We ran r²SCAN on the (11-20) surface of TiP-type HfP (P63/mmc) (3.6 Å film) and found that its surface energy γ is 1.4 J m-2.
When a (010) slab of Cl1 N1 Os2 P2 (Pc) (film 16.8 angstroms in thickness) is calculated with PBE (remark: doubtful: it includes the strain energy of another functional's geometry), the surface energy γ is 0.1 J m-2.